Calculated properties

hcp-Ru STGB (202̄1)[12̄10] with Mo solute, one solute atom per 0.72 nm²; DFT-PBEsol (remark: only its sign in r2SCAN was checked against measurements); solute-induced change in the work of separation per solute atom in the Rice-Wang model, lowest-energy site on either fracture surface (negative = embrittling): -0.15 eV
Cl on the Ni sublattice at the Σ9 (221)[11̄0] symmetric tilt GB of CsCl-ordered NiAl, one solute atom per 0.74 nm²; DFT-r2SCAN (remark: not checked against measurements; the fracture surfaces are metastable; a lower, rearranged form isn't counted; the cut leaves faces that lie above the crystal's plain ones); Rice-Wang embrittlement energy per solute atom, signed negative for embrittlers and positive for cohesion enhancers, solute not redistributed after cleavage: -4.71 eV; solute-induced change in work of separation, without solute migration to a more stable surface site: -1.02 J/m2; E(solute at its as-cleaved free-surface site) − E(solute substituted in bulk NiAl): -5.97 eV
Si-site Cu at the commensurate tetragonal MoSi₂(110)/TiN(111) heterointerface, Ti-terminated on the TiN side, one solute atom per 0.71 nm², matched at 4:9 surface cells, rotated by 0.1°, TiN strained by 0.9% and 0.6%; DFT-r2SCAN (remark: this method missed its lab check; an idealized interface, with no sites tried inside the TiN; the conductor would break within itself first); change in ideal work of separation per segregant atom, Rice-Wang thermodynamic model, segregant on the MoSi₂ fracture surface (negative if embrittling): -0.58 eV; ΔW_sep (solute on the MoSi₂ fracture surface): -0.13 J/m2
Ti-segregated Ru(0001)/wz-AlN(0001̄) coincidence interface, N-terminated, one solute atom per 0.76 nm², matched at 4:3 surface cells, rotated by 30°, AlN strained by 0.5% and 0.5%; RPBE (remark: the same calculation in r2SCAN missed its lab check; an idealized interface, with no sites tried inside the AlN; includes a transfer of charge that parted faces wouldn't have); change in ideal work of separation per segregant atom, Rice-Wang thermodynamic model, segregant on the AlN fracture surface (negative if embrittling): -2.87 eV
substitutional Cl on Mo sites at the (112)[11̄0] symmetric tilt grain boundary of C11b-MoSi₂, one solute atom per 0.82 nm²; DFT-PBEsol (remark: not checked against measurements); Rice-Wang embrittlement energy per solute atom, signed negative for embrittlers and positive for cohesion enhancers, solute not redistributed after cleavage: -4.48 eV
interstitial B atom at the Σ11 (113)[11̄0] symmetric tilt boundary of fluorite-structured NiSi₂, one solute atom per 0.72 nm²; DFT-r2SCAN (remark: not checked against measurements); Rice-Wang embrittlement energy per solute atom, signed negative for embrittlers and positive for cohesion enhancers, solute not redistributed after cleavage: 0.82 eV; solute-induced change in work of separation, without solute migration to a more stable surface site: 0.18 J/m2; interstitial-solute surface segregation energy, bulk NiSi₂ reference, as-cleaved solute position (negative for favorable segregation): -2.37 eV
interstitial O at the coincidence interface of tetragonal MoSi2(110) with β-Si3N4(0001), one solute atom per 0.53 nm², matched at 3:1 surface cells, rotated by 29.9°, Si3N4 strained by 3.1% and 2.8%; DFT-r2SCAN (remark: this method missed its lab check; an idealized interface, with no sites tried inside the Si3N4; the fracture surfaces are metastable; includes a transfer of charge that parted faces wouldn't have); change in ideal work of separation per segregant atom, Rice-Wang thermodynamic model, segregant on the Si₃N₄ fracture surface (negative if embrittling): 2.40 eV; ΔW_sep (solute on the Si₃N₄ fracture surface): 0.72 J/m2
nickel at the coincidence-lattice interface of copper (111) with the nitrogen-terminated (111) face of TiN, one solute atom per 0.66 nm², matched at 4:3 surface cells, rotated by 30°, TiN strained by -2.4% and -2.4%; DFT-r2SCAN (remark: this method missed its lab check; an idealized interface, with no sites tried inside the TiN); change in ideal work of separation per segregant atom, Rice-Wang thermodynamic model, segregant on the TiN fracture surface (negative if embrittling): -0.19 eV; ΔW_sep (solute on the TiN fracture surface): -0.05 J/m2